Relaxed structures from a DFT study of these cases:
- bis(ethylcyclopentadienyl)ruthenium adsorbed on a full inhibitor layer of (dimethylamino)dimethyl(octyl)silane (bound by SiMe2(nOct)(NMe2) → SiC12H28N* + ½ H2; 1.1 per nm²) on bare TiN(100)
- the reaction Ru(EtCp)2 → C14H17Ru* + H* (by C-H scission, on the surface's metal atoms; Ru(EtCp)2 = bis(ethylcyclopentadienyl)ruthenium) at a full inhibitor layer of (dimethylamino)dimethyl(octyl)silane (bound by SiMe2(nOct)(NMe2) → SiC12H28N* + ½ H2; 1.1 per nm²) on bare TiN(100)
- the reaction [C12H28NSi]* + Ru(EtCp)2 → EtCp* + [C12H28NSi]Ru(EtCp)* (Ru(EtCp)2 = bis(ethylcyclopentadienyl)ruthenium) at a full inhibitor layer of (dimethylamino)dimethyl(octyl)silane (bound by SiMe2(nOct)(NMe2) → SiC12H28N* + ½ H2; 1.1 per nm²) on bare TiN(100)
- bis(ethylcyclopentadienyl)ruthenium adsorbed on a full inhibitor layer of (dimethylamino)dimethyl(octyl)silane (bound by SiMe2(nOct)(NMe2) → SiC12H28N* + ½ H2; 1.1 per nm²), less one molecule per cell, on bare TiN(100)
- the reaction Ru(EtCp)2 → C14H17Ru* + H* (by C-H scission, on the surface's metal atoms; Ru(EtCp)2 = bis(ethylcyclopentadienyl)ruthenium) at a full inhibitor layer of (dimethylamino)dimethyl(octyl)silane (bound by SiMe2(nOct)(NMe2) → SiC12H28N* + ½ H2; 1.1 per nm²), less one molecule per cell, on bare TiN(100)
- the reaction [C12H28NSi]* + Ru(EtCp)2 → EtCp* + [C12H28NSi]Ru(EtCp)* (Ru(EtCp)2 = bis(ethylcyclopentadienyl)ruthenium) at a full inhibitor layer of (dimethylamino)dimethyl(octyl)silane (bound by SiMe2(nOct)(NMe2) → SiC12H28N* + ½ H2; 1.1 per nm²), less one molecule per cell, on bare TiN(100)

They can include metastable forms and reference structures, such as a clean host or a free molecule. Learned potentials proposed many of the starting structures, and made any amorphous part.

A slab (C38H74N82RuSi2Ti80), relaxed in r2SCAN+rVV10 with the first 80 atoms held:
277
Lattice="13.3585 0 0 0 13.3585 0 0 0 30" pbc="T T F"
N 0 0 6
N 6.679 0 6
Ti 4.676 0.668 6
Ti 11.355 0.668 6
N 2.672 1.336 6
N 9.351 1.336 6
Ti 0.668 2.004 6
Ti 7.347 2.004 6
N 5.343 2.672 6
N 12.023 2.672 6
Ti 3.34 3.34 6
Ti 10.019 3.34 6
N 1.336 4.008 6
N 8.015 4.008 6
Ti 6.011 4.676 6
Ti 12.691 4.676 6
N 4.008 5.343 6
N 10.687 5.343 6
Ti 2.004 6.011 6
Ti 8.683 6.011 6
N 0 6.679 6
N 6.679 6.679 6
Ti 4.676 7.347 6
Ti 11.355 7.347 6
N 2.672 8.015 6
N 9.351 8.015 6
Ti 0.668 8.683 6
Ti 7.347 8.683 6
N 5.343 9.351 6
N 12.023 9.351 6
Ti 3.34 10.019 6
Ti 10.019 10.019 6
N 1.336 10.687 6
N 8.015 10.687 6
Ti 6.011 11.355 6
Ti 12.691 11.355 6
N 4.008 12.023 6
N 10.687 12.023 6
Ti 2.004 12.691 6
Ti 8.683 12.691 6
Ti 0 0 8.112
Ti 6.679 0 8.112
N 4.676 0.668 8.112
N 11.355 0.668 8.112
Ti 2.672 1.336 8.112
Ti 9.351 1.336 8.112
N 0.668 2.004 8.112
N 7.347 2.004 8.112
Ti 5.343 2.672 8.112
Ti 12.023 2.672 8.112
N 3.34 3.34 8.112
N 10.019 3.34 8.112
Ti 1.336 4.008 8.112
Ti 8.015 4.008 8.112
N 6.011 4.676 8.112
N 12.691 4.676 8.112
Ti 4.008 5.343 8.112
Ti 10.687 5.343 8.112
N 2.004 6.011 8.112
N 8.683 6.011 8.112
Ti 0 6.679 8.112
Ti 6.679 6.679 8.112
N 4.676 7.347 8.112
N 11.355 7.347 8.112
Ti 2.672 8.015 8.112
Ti 9.351 8.015 8.112
N 0.668 8.683 8.112
N 7.347 8.683 8.112
Ti 5.343 9.351 8.112
Ti 12.023 9.351 8.112
N 3.34 10.019 8.112
N 10.019 10.019 8.112
Ti 1.336 10.687 8.112
Ti 8.015 10.687 8.112
N 6.011 11.355 8.112
N 12.691 11.355 8.112
Ti 4.008 12.023 8.112
Ti 10.687 12.023 8.112
N 2.004 12.691 8.112
N 8.683 12.691 8.112
N 6.684 0.008 10.237
Ti 4.683 0.682 10.245
Ti 11.361 0.662 10.215
N 2.681 1.339 10.241
N 9.352 1.334 10.237
Ti 0.684 2.004 10.221
Ti 7.356 2.053 10.225
N 12.02 2.669 10.241
Ti 3.371 3.341 10.244
Ti 10.006 3.376 10.209
N 1.331 4.009 10.245
Ti 6.033 4.654 10.232
Ti 12.64 4.686 10.233
N 4.015 5.346 10.242
Ti 1.996 6.006 10.233
Ti 8.701 5.971 10.208
N 6.683 6.684 10.234
N 13.352 6.674 10.243
Ti 11.344 7.312 10.229
Ti 4.666 7.358 10.238
N 2.665 8.015 10.248
N 9.346 8.013 10.235
Ti 0.658 8.678 10.236
Ti 7.341 8.724 10.212
N 12.014 9.341 10.241
Ti 3.358 10.015 10.242
Ti 10.011 10.034 10.226
N 1.339 10.682 10.24
N 8.012 10.689 10.247
Ti 6.016 11.335 10.223
Ti 12.688 11.351 10.225
N 4.013 12.027 10.238
N 10.687 12.024 10.239
Ti 2.007 12.691 10.224
Ti 8.67 12.656 10.221
N 0.005 13.357 10.236
N 5.354 2.672 10.253
N 8.019 4.013 10.27
N 10.678 5.341 10.262
N 5.342 9.35 10.256
Ti 2.682 1.34 12.239
Ti 9.363 1.316 12.209
Ti 12.045 2.663 12.224
Ti 1.344 4 12.228
Ti 6.661 6.688 12.202
Ti 13.324 6.661 12.241
Ti 2.667 8.015 12.246
Ti 9.366 8.032 12.205
Ti 1.33 10.681 12.231
Ti 3.992 12.025 12.248
Ti 10.682 12.018 12.233
Ti 0.006 13.35 12.23
Ti 6.679 13.353 12.216
N 7.384 1.997 12.298
N 10.053 3.272 12.314
N 6.015 4.706 12.322
Ti 3.988 5.35 12.251
N 8.651 6.075 12.306
N 11.334 7.345 12.331
N 7.358 8.67 12.273
Ti 12.03 9.368 12.252
N 5.994 11.381 12.303
N 4.691 0.672 12.387
N 11.368 0.656 12.359
N 0.674 2.002 12.385
Ti 5.382 2.692 12.352
N 3.342 3.342 12.393
N 12.678 4.655 12.363
N 1.988 6.006 12.39
N 4.676 7.351 12.399
N 0.658 8.678 12.389
Ti 5.363 9.363 12.352
N 3.335 10.018 12.393
N 10.016 10.015 12.39
Ti 8.017 10.678 12.435
N 12.692 11.354 12.382
N 2.003 12.692 12.388
N 8.683 12.694 12.394
Ti 8.064 4.025 12.651
Ti 10.575 5.293 12.706
H 9.261 4.638 13.882
H 12.002 8.786 14.442
H 7.279 1.157 14.511
H 3.101 4.891 14.529
H 7.504 7.946 14.538
H 4.78 12.279 14.539
H 10.417 1.074 14.634
H 4.754 5.576 14.631
N 6.13 9.538 14.644
C 7.317 10.481 14.555
H 3.195 11.439 14.576
N 5.981 2.799 14.658
C 7.193 3.706 14.663
H 3.499 1.41 14.803
C 11.07 5.748 14.763
H 12.068 6.218 14.775
H 11.744 10.511 14.839
H 6.973 11.492 14.817
H 12.701 2.074 14.944
H 5.616 0.736 15.004
H 6.889 4.72 14.959
H 10.359 6.548 15.017
H 5.841 7.46 14.959
H 1.231 0.506 15.064
C 6.418 1.466 15.111
H 1.603 3.026 15.091
C 6.61 8.222 15.105
C 3.986 5 15.164
H 3.039 8.736 15.164
H 0.721 10.052 15.151
C 4.089 11.691 15.155
H 12.23 12.944 15.198
H 8.633 13.003 15.242
C 11.994 9.532 15.26
H 8.035 10.198 15.34
H 7.881 3.353 15.445
H 1.005 7.719 15.409
H 9.996 11.97 15.543
H 11.655 3.824 15.554
C 10.469 0.712 15.669
C 3.382 1.979 15.739
Si 4.669 3.354 15.733
H 9.926 9.267 15.73
C 11.017 4.663 15.839
Si 4.925 10.149 15.806
C 11.925 0.34 15.941
C 0.99 1.146 15.927
C 12.877 1.524 15.881
C 1.914 2.362 15.912
H 9.999 4.267 15.914
C 0.03 9.586 15.868
C 9.512 12.897 15.88
H 3.679 5.613 16.016
H 3.768 12.347 15.967
C 3.62 8.839 16.092
H 6.755 1.477 16.158
H 6.901 8.231 16.166
C 10.888 9.093 16.224
H 10.165 1.562 16.293
H 4.07 7.86 16.283
C 0.55 8.209 16.281
H 10.951 8.016 16.393
H 3.662 1.274 16.533
H 13.069 7.572 16.57
H 12.646 2.225 16.693
H 0.009 10.255 16.735
H 1.198 0.541 16.819
H 1.77 2.935 16.836
H 12.015 13.203 16.918
H 2.316 10.228 17.127
H 0.289 4.732 17.212
C 11.457 5.184 17.172
C 2.7 9.209 17.259
H 6.397 11.469 17.295
C 9.067 12.757 17.33
C 1.528 8.253 17.449
C 5.747 10.603 17.426
C 5.323 3.602 17.47
H 6.076 4.393 17.505
H 11.022 10.883 17.457
H 8.517 11.829 17.493
H 8.418 0.233 17.61
H 1.912 7.244 17.643
C 10.925 9.801 17.571
C 12.795 5.197 17.688
H 5.771 2.696 17.882
H 6.347 9.796 17.852
H 9.587 6.102 17.985
H 9.913 12.76 18.021
H 4.503 3.892 18.134
C 10.648 5.927 18.093
H 10.012 9.606 18.139
H 10.924 1.524 18.244
H 3.287 9.231 18.183
H 11.764 9.452 18.177
H 4.985 10.873 18.162
H 8.45 2.661 18.343
H 0.974 8.547 18.349
C 12.812 5.948 18.907
C 11.039 2.115 19.138
Ru 11.509 4.241 19.16
C 11.479 6.405 19.156
C 8.537 2.805 19.425
H 0.315 6.137 19.53
H 13.224 1.918 19.606
H 8.089 3.779 19.643
C 9.985 2.824 19.8
H 6.721 1.686 19.873
C 12.255 2.322 19.861
H 8.205 0.726 19.965
H 11.158 6.995 20.002
C 7.773 1.707 20.168
C 10.562 3.458 20.95
C 11.958 3.153 20.986
H 7.817 1.871 21.247
H 12.664 3.495 21.728
H 10.028 4.074 21.66

A slab (C26H46N81RuSiTi80), relaxed in r2SCAN+rVV10 with the first 80 atoms held:
235
Lattice="13.3585 0 0 0 13.3585 0 0 0 27.5" pbc="T T F"
N 0 0 6
N 6.679 0 6
Ti 4.676 0.668 6
Ti 11.355 0.668 6
N 2.672 1.336 6
N 9.351 1.336 6
Ti 0.668 2.004 6
Ti 7.347 2.004 6
N 5.343 2.672 6
N 12.023 2.672 6
Ti 3.34 3.34 6
Ti 10.019 3.34 6
N 1.336 4.008 6
N 8.015 4.008 6
Ti 6.011 4.676 6
Ti 12.691 4.676 6
N 4.008 5.343 6
N 10.687 5.343 6
Ti 2.004 6.011 6
Ti 8.683 6.011 6
N 0 6.679 6
N 6.679 6.679 6
Ti 4.676 7.347 6
Ti 11.355 7.347 6
N 2.672 8.015 6
N 9.351 8.015 6
Ti 0.668 8.683 6
Ti 7.347 8.683 6
N 5.343 9.351 6
N 12.023 9.351 6
Ti 3.34 10.019 6
Ti 10.019 10.019 6
N 1.336 10.687 6
N 8.015 10.687 6
Ti 6.011 11.355 6
Ti 12.691 11.355 6
N 4.008 12.023 6
N 10.687 12.023 6
Ti 2.004 12.691 6
Ti 8.683 12.691 6
Ti 0 0 8.112
Ti 6.679 0 8.112
N 4.676 0.668 8.112
N 11.355 0.668 8.112
Ti 2.672 1.336 8.112
Ti 9.351 1.336 8.112
N 0.668 2.004 8.112
N 7.347 2.004 8.112
Ti 5.343 2.672 8.112
Ti 12.023 2.672 8.112
N 3.34 3.34 8.112
N 10.019 3.34 8.112
Ti 1.336 4.008 8.112
Ti 8.015 4.008 8.112
N 6.011 4.676 8.112
N 12.691 4.676 8.112
Ti 4.008 5.343 8.112
Ti 10.687 5.343 8.112
N 2.004 6.011 8.112
N 8.683 6.011 8.112
Ti 0 6.679 8.112
Ti 6.679 6.679 8.112
N 4.676 7.347 8.112
N 11.355 7.347 8.112
Ti 2.672 8.015 8.112
Ti 9.351 8.015 8.112
N 0.668 8.683 8.112
N 7.347 8.683 8.112
Ti 5.343 9.351 8.112
Ti 12.023 9.351 8.112
N 3.34 10.019 8.112
N 10.019 10.019 8.112
Ti 1.336 10.687 8.112
Ti 8.015 10.687 8.112
N 6.011 11.355 8.112
N 12.691 11.355 8.112
Ti 4.008 12.023 8.112
Ti 10.687 12.023 8.112
N 2.004 12.691 8.112
N 8.683 12.691 8.112
N 0.004 0 10.238
N 6.68 0.005 10.234
Ti 4.681 0.684 10.236
Ti 11.362 0.667 10.221
N 2.677 1.338 10.244
N 9.351 1.336 10.237
Ti 0.674 2.003 10.224
Ti 7.344 2.035 10.216
N 12.018 2.672 10.242
Ti 3.359 3.342 10.241
Ti 9.996 3.349 10.227
N 1.338 4.007 10.24
Ti 6.026 4.657 10.228
Ti 12.684 4.672 10.223
N 4.012 5.343 10.239
N 10.683 5.342 10.248
Ti 2.001 6.011 10.225
Ti 8.675 5.985 10.228
N 6.679 6.678 10.24
N 13.354 6.678 10.239
Ti 4.671 7.342 10.23
Ti 11.35 7.346 10.226
N 2.67 8.014 10.238
N 9.349 8.009 10.243
Ti 0.669 8.686 10.217
Ti 7.353 8.687 10.221
N 5.343 9.348 10.235
N 12.022 9.35 10.237
Ti 3.336 10.018 10.222
Ti 10.021 10.022 10.226
N 1.337 10.687 10.241
N 8.015 10.687 10.239
Ti 6.008 11.352 10.221
Ti 12.693 11.354 10.229
N 4.009 12.027 10.238
N 10.689 12.024 10.236
Ti 2.005 12.688 10.232
Ti 8.682 12.688 10.223
N 5.346 2.673 10.255
N 8.013 4.009 10.256
Ti 0 -0.001 12.233
Ti 2.679 1.338 12.24
Ti 9.362 1.334 12.221
Ti 12.025 2.669 12.233
Ti 1.329 4.006 12.23
Ti 10.68 5.34 12.246
Ti 3.997 5.352 12.245
Ti 6.681 6.686 12.226
Ti 13.355 6.679 12.23
Ti 2.663 8.016 12.236
Ti 9.353 8.019 12.234
Ti 12.027 9.349 12.23
Ti 5.344 9.351 12.227
Ti 8.015 10.687 12.233
Ti 4.01 12.023 12.232
Ti 10.685 12.02 12.233
Ti 6.678 13.349 12.221
N 7.365 1.982 12.284
Ti 5.366 2.681 12.346
N 5.992 4.702 12.313
N 0.668 8.68 12.337
Ti 1.335 10.682 12.256
N 4.684 0.666 12.395
N 11.358 0.667 12.386
N 0.669 2.005 12.388
N 3.338 3.341 12.395
N 10.018 3.333 12.4
N 12.688 4.672 12.394
N 1.994 6.013 12.39
N 8.678 6.013 12.4
N 11.355 7.346 12.399
N 4.676 7.355 12.395
N 7.349 8.684 12.389
N 3.34 10.02 12.357
N 10.018 10.017 12.393
N 6.011 11.352 12.393
N 12.688 11.355 12.38
N 2.007 12.694 12.397
N 8.685 12.693 12.387
Ti 8.007 3.995 12.453
H 7.426 1.238 14.516
H 3.237 4.944 14.538
N 6.09 2.848 14.645
C 7.295 3.773 14.583
H 4.413 9.632 14.624
H 10.507 11.512 14.745
H 3.637 1.491 14.785
H 4.835 5.717 14.788
H 12.601 12.832 14.833
H 1.418 0.589 14.897
H 6.978 4.781 14.884
H 3.732 12.052 14.861
H 5.766 0.768 14.959
H 10.411 0.628 15.14
C 6.546 1.521 15.099
H 1.698 3.052 15.15
H 12.505 10.142 15.106
H 1.415 11.592 15.131
H 8.233 12.498 15.062
H 12.693 1.947 15.175
C 4.084 5.051 15.226
C 0.144 9.745 15.233
C 1.353 10.517 15.226
H 8.018 3.439 15.342
C 0.498 8.376 15.423
C 2.462 9.628 15.443
H 13.169 7.542 15.45
C 1.922 8.301 15.535
C 3.912 9.989 15.535
C 3.514 2.023 15.742
Si 4.799 3.401 15.743
H 2.502 7.4 15.675
H 8.311 10.857 15.708
C 4.168 11.479 15.691
H 5.238 11.693 15.716
C 10.207 11.919 15.726
C 8.69 11.876 15.834
C 12.331 13.272 15.807
C 1.189 1.084 15.853
C 2.031 2.354 15.93
C 10.812 13.307 15.904
C 13.038 1.255 15.957
H 3.693 5.558 16.114
H 6.855 1.524 16.154
H 4.366 9.438 16.363
H 3.812 1.292 16.505
H 10.655 11.236 16.459
H 1.526 0.386 16.632
H 3.708 11.862 16.606
H 12.726 12.571 16.556
H 8.354 12.239 16.809
H 10.509 0.358 16.876
H 12.773 1.715 16.917
H 1.862 2.861 16.889
Ru 1.128 9.517 17.161
C 5.47 3.64 17.477
H 6.222 4.431 17.504
H 1.489 6.25 17.651
H 5.92 2.734 17.888
H 4.656 3.933 18.146
C 1.68 6.122 18.718
C 13.274 10.193 18.848
H 12.293 10.634 18.756
H 1.28 11.967 18.76
H 2.297 5.232 18.855
H 3.367 7.461 18.854
C 1.157 10.898 18.851
H 12.825 8.01 19.027
C 0.2 8.801 18.996
C 2.205 9.939 19.001
H 3.263 10.154 19.045
C 1.621 8.632 19.087
H 0.723 5.936 19.207
C 2.37 7.353 19.294
H 2.528 7.208 20.37

A slab (C26H46N81RuSiTi80), relaxed in r2SCAN+rVV10 with the first 80 atoms held:
235
Lattice="13.3585 0 0 0 13.3585 0 0 0 27.5" pbc="T T F"
N 0 0 6
N 6.679 0 6
Ti 4.676 0.668 6
Ti 11.355 0.668 6
N 2.672 1.336 6
N 9.351 1.336 6
Ti 0.668 2.004 6
Ti 7.347 2.004 6
N 5.343 2.672 6
N 12.023 2.672 6
Ti 3.34 3.34 6
Ti 10.019 3.34 6
N 1.336 4.008 6
N 8.015 4.008 6
Ti 6.011 4.676 6
Ti 12.691 4.676 6
N 4.008 5.343 6
N 10.687 5.343 6
Ti 2.004 6.011 6
Ti 8.683 6.011 6
N 0 6.679 6
N 6.679 6.679 6
Ti 4.676 7.347 6
Ti 11.355 7.347 6
N 2.672 8.015 6
N 9.351 8.015 6
Ti 0.668 8.683 6
Ti 7.347 8.683 6
N 5.343 9.351 6
N 12.023 9.351 6
Ti 3.34 10.019 6
Ti 10.019 10.019 6
N 1.336 10.687 6
N 8.015 10.687 6
Ti 6.011 11.355 6
Ti 12.691 11.355 6
N 4.008 12.023 6
N 10.687 12.023 6
Ti 2.004 12.691 6
Ti 8.683 12.691 6
Ti 0 0 8.112
Ti 6.679 0 8.112
N 4.676 0.668 8.112
N 11.355 0.668 8.112
Ti 2.672 1.336 8.112
Ti 9.351 1.336 8.112
N 0.668 2.004 8.112
N 7.347 2.004 8.112
Ti 5.343 2.672 8.112
Ti 12.023 2.672 8.112
N 3.34 3.34 8.112
N 10.019 3.34 8.112
Ti 1.336 4.008 8.112
Ti 8.015 4.008 8.112
N 6.011 4.676 8.112
N 12.691 4.676 8.112
Ti 4.008 5.343 8.112
Ti 10.687 5.343 8.112
N 2.004 6.011 8.112
N 8.683 6.011 8.112
Ti 0 6.679 8.112
Ti 6.679 6.679 8.112
N 4.676 7.347 8.112
N 11.355 7.347 8.112
Ti 2.672 8.015 8.112
Ti 9.351 8.015 8.112
N 0.668 8.683 8.112
N 7.347 8.683 8.112
Ti 5.343 9.351 8.112
Ti 12.023 9.351 8.112
N 3.34 10.019 8.112
N 10.019 10.019 8.112
Ti 1.336 10.687 8.112
Ti 8.015 10.687 8.112
N 6.011 11.355 8.112
N 12.691 11.355 8.112
Ti 4.008 12.023 8.112
Ti 10.687 12.023 8.112
N 2.004 12.691 8.112
N 8.683 12.691 8.112
N 0.004 -0.001 10.238
N 6.681 0.005 10.236
Ti 4.683 0.687 10.235
Ti 11.363 0.666 10.223
N 2.677 1.339 10.245
N 9.351 1.336 10.237
Ti 0.673 2.001 10.225
Ti 7.344 2.035 10.217
N 12.018 2.671 10.241
Ti 3.358 3.343 10.243
Ti 9.997 3.349 10.227
N 1.339 4.008 10.241
Ti 6.024 4.657 10.228
Ti 12.686 4.672 10.222
N 4.011 5.343 10.238
N 10.684 5.342 10.247
Ti 2.004 6.016 10.232
Ti 8.676 5.984 10.225
N 6.678 6.678 10.238
N 13.355 6.678 10.241
Ti 4.665 7.342 10.233
Ti 11.348 7.345 10.222
N 2.67 8.014 10.235
N 9.348 8.009 10.242
Ti 0.674 8.682 10.225
Ti 7.352 8.687 10.222
N 5.344 9.348 10.238
N 12.022 9.35 10.24
Ti 3.337 10.014 10.215
Ti 10.017 10.024 10.222
N 1.336 10.687 10.239
N 8.014 10.688 10.238
Ti 6.01 11.352 10.223
Ti 12.691 11.356 10.229
N 4.01 12.027 10.241
N 10.688 12.024 10.236
Ti 2.005 12.69 10.228
Ti 8.683 12.688 10.225
N 5.346 2.674 10.256
N 8.013 4.009 10.254
Ti 2.68 1.337 12.241
Ti 9.362 1.335 12.222
Ti 12.025 2.668 12.233
Ti 1.328 4.004 12.231
Ti 10.679 5.339 12.244
Ti 3.995 5.352 12.248
Ti 6.684 6.687 12.222
Ti 13.351 6.676 12.231
Ti 9.352 8.017 12.232
Ti 12.02 9.349 12.228
Ti 5.34 9.353 12.233
Ti 1.342 10.685 12.241
Ti 8.015 10.686 12.233
Ti 4.007 12.02 12.232
Ti 10.687 12.02 12.235
Ti 0.001 13.356 12.235
Ti 6.677 13.35 12.223
N 7.365 1.981 12.288
Ti 5.368 2.682 12.347
N 5.995 4.702 12.308
Ti 2.671 8.028 12.251
N 3.345 10.027 12.336
N 4.684 0.666 12.398
N 11.359 0.665 12.387
N 0.669 2.003 12.389
N 3.339 3.34 12.395
N 10.019 3.333 12.399
N 12.687 4.672 12.393
N 1.992 6.013 12.393
N 8.678 6.014 12.397
N 11.352 7.345 12.394
N 4.68 7.354 12.38
N 0.656 8.681 12.363
N 7.348 8.684 12.393
N 10.017 10.015 12.388
N 12.691 11.349 12.394
N 6.011 11.353 12.394
N 2.008 12.691 12.395
N 8.686 12.693 12.387
Ti 8.009 3.997 12.45
H 7.425 1.252 14.548
H 3.218 4.972 14.53
C 7.309 3.791 14.58
H 4.872 5.669 14.581
N 6.099 2.875 14.652
H 2.092 7.539 14.748
H 10.659 11.43 14.714
H 3.672 1.513 14.834
H 7.003 4.802 14.881
H 12.723 12.777 14.862
H 1.49 0.575 14.952
H 5.761 0.8 14.993
C 2.512 8.502 15.018
H 0.723 9.863 15.012
H 8.343 12.388 15.038
H 10.49 0.539 15.094
C 6.544 1.551 15.124
H 12.73 1.904 15.115
H 1.706 3.068 15.097
C 4.118 5.104 15.143
H 5.699 11.292 15.087
C 1.786 9.731 15.166
H 8.036 3.455 15.335
H 4.689 8.046 15.317
C 3.884 8.766 15.34
C 2.715 10.742 15.571
H 8.464 10.724 15.617
Si 4.808 3.467 15.73
C 4.017 10.15 15.681
C 10.331 11.831 15.687
C 3.527 2.091 15.76
C 8.817 11.745 15.785
H 2.468 11.777 15.758
C 12.411 13.245 15.81
C 1.227 1.117 15.873
C 13.072 1.253 15.931
C 2.039 2.406 15.91
C 10.892 13.235 15.873
H 3.826 5.736 15.987
C 5.298 10.85 16.01
H 6.848 1.566 16.181
H 1.36 6.036 16.327
H 6.032 10.103 16.33
H 10.789 11.162 16.427
H 3.819 1.405 16.567
H 12.807 12.587 16.596
H 1.558 0.473 16.7
H 10.554 0.285 16.834
H 1.845 2.946 16.843
H 8.47 12.059 16.773
H 4.422 12.681 16.772
H 12.767 1.739 16.866
H 0.032 5.074 16.985
Ru 2.633 9.158 17.077
C 5.154 11.93 17.075
C 0.856 5.738 17.249
H 6.102 12.442 17.243
H 12.959 7.483 17.422
C 5.465 3.75 17.462
H 6.195 4.562 17.485
H 1.567 5.161 17.844
H 5.935 2.862 17.89
C 0.353 6.954 18.014
H 4.815 11.496 18.018
H 4.637 4.028 18.122
C 1.419 7.929 18.408
H 3.305 6.713 18.507
C 2.811 7.664 18.639
H 0.257 9.828 18.621
C 1.203 9.314 18.706
H 13.199 6.617 18.924
C 3.439 8.874 19.075
C 2.442 9.895 19.116
H 4.483 8.992 19.325
H 2.597 10.926 19.397
